{"compound": "(111)-oriented silicon in which every top surface atom carries one H atom", "system": "etch step (*Si)GeHCl2 + HF(g) → *SiH + GeHCl2F(g) (HF breaking the last Ge-Si back bond), 1.15 nm² cell", "method": "transition-state theory on r2SCAN+rVV10", "remark": "this method missed its lab check on barriers", "log₁₀[r(1 Torr, 25 °C)/s⁻¹] for reaction from the gas phase (r per free site)": -25.0, "log₁₀[r(1 Torr, 250 °C)/s⁻¹] for reaction from the gas phase (r per free site)": -13.1, "log₁₀[r(1 Torr, 600 °C)/s⁻¹] for reaction from the gas phase (r per free site)": -6.6, "log10 of the elementary-step rate constant in s⁻¹ from the adsorbed state at T = 25 °C": -20.2, "log10 of the elementary-step rate constant in s⁻¹ from the adsorbed state at T = 250 °C": -6.6, "log10 of the elementary-step rate constant in s⁻¹ from the adsorbed state at T = 600 °C": 0.6}